Simulation summary

Crystal; Space group; Method; Result
Ba2Pd6PtGe; C2/m; r²SCAN; "imaginary part of the dielectric constant due to interband transitions at 3 eV 12; imaginary part of the dielectric constant due to interband transitions at 5 eV 4.5"
tetragonal LaAg8Ga4; I4/mmm; r²SCAN; "imaginary part of the dielectric constant due to interband transitions at 0.5 eV 72; imaginary part of the dielectric constant due to interband transitions at 0.75 eV 56; imaginary part of the dielectric constant due to interband transitions at 1 eV 43; imaginary part of the dielectric constant due to interband transitions at 1.25 eV 46; imaginary part of the dielectric constant due to interband transitions at 1.5 eV 31; imaginary part of the dielectric constant due to interband transitions at 2 eV 18"
monoclinic Pa5Zr; C2/m; r²SCAN; "imaginary part of the dielectric constant due to interband transitions at 0.5 eV 209; imaginary part of the dielectric constant due to interband transitions at 0.75 eV 120; imaginary part of the dielectric constant due to interband transitions at 1 eV 91; imaginary part of the dielectric constant due to interband transitions at 1.25 eV 72; imaginary part of the dielectric constant due to interband transitions at 1.5 eV 54; imaginary part of the dielectric constant due to interband transitions at 2 eV 32"
orthorhombic Tb3Os; Pnma; r²SCAN; "imaginary part of the dielectric constant due to interband transitions at 0.5 eV 68; imaginary part of the dielectric constant due to interband transitions at 0.75 eV 49; imaginary part of the dielectric constant due to interband transitions at 1 eV 40; imaginary part of the dielectric constant due to interband transitions at 1.25 eV 26; imaginary part of the dielectric constant due to interband transitions at 1.5 eV 20; imaginary part of the dielectric constant due to interband transitions at 2 eV 21"
monoclinic Cu3Ag; C2/m; r²SCAN; "imaginary part of the dielectric constant due to interband transitions at 3 eV 6.2; imaginary part of the dielectric constant due to interband transitions at 5 eV 5.1"
tetragonal EuRu2GeAs; I4mm; r²SCAN; "imaginary part of the dielectric constant due to interband transitions at 0.5 eV 46; imaginary part of the dielectric constant due to interband transitions at 0.75 eV 26; imaginary part of the dielectric constant due to interband transitions at 1 eV 15; imaginary part of the dielectric constant due to interband transitions at 1.25 eV 14; imaginary part of the dielectric constant due to interband transitions at 1.5 eV 14; imaginary part of the dielectric constant due to interband transitions at 2 eV 15"
monoclinic Ag3O; P21/m; r²SCAN; "imaginary part of the dielectric constant due to interband transitions at 0.5 eV 9.9; imaginary part of the dielectric constant due to interband transitions at 0.75 eV 8.9; imaginary part of the dielectric constant due to interband transitions at 1 eV 7.2; imaginary part of the dielectric constant due to interband transitions at 1.25 eV 8.6; imaginary part of the dielectric constant due to interband transitions at 1.5 eV 9.5; imaginary part of the dielectric constant due to interband transitions at 2 eV 8.7"
orthorhombic TiAlSi; Cmcm; r²SCAN; "imaginary part of the dielectric constant due to interband transitions at 0.5 eV 36; imaginary part of the dielectric constant due to interband transitions at 0.75 eV 23; imaginary part of the dielectric constant due to interband transitions at 1 eV 23; imaginary part of the dielectric constant due to interband transitions at 1.25 eV 25; imaginary part of the dielectric constant due to interband transitions at 1.5 eV 23; imaginary part of the dielectric constant due to interband transitions at 2 eV 21"
LaCu2Au10; Fmmm; r²SCAN; "imaginary part of the dielectric constant due to interband transitions at 0.5 eV 109; imaginary part of the dielectric constant due to interband transitions at 0.75 eV 77; imaginary part of the dielectric constant due to interband transitions at 1 eV 49; imaginary part of the dielectric constant due to interband transitions at 1.25 eV 31; imaginary part of the dielectric constant due to interband transitions at 1.5 eV 21; imaginary part of the dielectric constant due to interband transitions at 2 eV 13"
cubic WCo7; Fm-3m; r²SCAN; "imaginary part of the dielectric constant due to interband transitions at 0.5 eV 63; imaginary part of the dielectric constant due to interband transitions at 0.75 eV 55; imaginary part of the dielectric constant due to interband transitions at 1 eV 62; imaginary part of the dielectric constant due to interband transitions at 1.25 eV 57; imaginary part of the dielectric constant due to interband transitions at 1.5 eV 53; imaginary part of the dielectric constant due to interband transitions at 2 eV 39"
rhombohedral Pt2AsTe; R3m; r2SCAN+rVV10; "imaginary part of the dielectric constant due to interband transitions at 3 eV 11; imaginary part of the dielectric constant due to interband transitions at 5 eV 6.2"
monoclinic PaCrAl; C2/m; r²SCAN; "imaginary part of the dielectric constant due to interband transitions at 3 eV 19; imaginary part of the dielectric constant due to interband transitions at 5 eV 9.9"
monoclinic BiInS2; C2/m; r2SCAN+rVV10; "imaginary part of the dielectric constant due to interband transitions at 0.5 eV 0.32; imaginary part of the dielectric constant due to interband transitions at 0.75 eV 1.4; imaginary part of the dielectric constant due to interband transitions at 1 eV 2.3; imaginary part of the dielectric constant due to interband transitions at 1.25 eV 1.7; imaginary part of the dielectric constant due to interband transitions at 1.5 eV 3.0; imaginary part of the dielectric constant due to interband transitions at 2 eV 5.5"
tetragonal Ta2VW3; P4/mmm; r²SCAN; "imaginary part of the dielectric constant due to interband transitions at 0.5 eV 29; imaginary part of the dielectric constant due to interband transitions at 0.75 eV 22; imaginary part of the dielectric constant due to interband transitions at 1 eV 22; imaginary part of the dielectric constant due to interband transitions at 1.25 eV 22; imaginary part of the dielectric constant due to interband transitions at 1.5 eV 23; imaginary part of the dielectric constant due to interband transitions at 2 eV 18"
TiTaAlC; P63mc; r²SCAN; "imaginary part of the dielectric constant due to interband transitions at 3 eV 19; imaginary part of the dielectric constant due to interband transitions at 5 eV 14"
tetragonal TaFeRh2; P4/mmm; r²SCAN; "imaginary part of the dielectric constant due to interband transitions at 3 eV 28; imaginary part of the dielectric constant due to interband transitions at 5 eV 9.8"